WPtAu(100) slab [P4/nmm, tetragonal], slab thickness = 5.5 Å by TM => D(E) averaged from about 0.2 eV below to about 0.2 eV above E_F 0.633 states/eV per atom
Ni4ZnO5(100) slab [C2/m, monoclinic], slab thickness = 4.3 Å by r2SCAN (remark: not the ground state) => DOS spin polarization near E_F 10.40 %, largest on-site spin moment 1.472 Bohr magnetons
Lu2MoO6(101) slab [I-42m, tetragonal], slab thickness = 3.9 Å by HISS => computed band gap 5.7 eV
In4GaAsSb4(010) slab [Imm2, orthorhombic], slab thickness = 9.0 Å by r2SCAN => CBM depth below vacuum 4.0 eV